First-principles data

1. cubic KCl(100)/TiO₂(100) [P4₂/mnm]: r2SCAN+rVV10 with HSE06 band edges valence offset (film less substrate) 0.416 eV, conduction offset (film less substrate) 3.63 eV
2. fluorite-type PtIn₂(110)/B3 AlSb(110) interface: r2SCAN+rVV10 shortest distance across 2.47 Å, interface dipole -0.00801 eV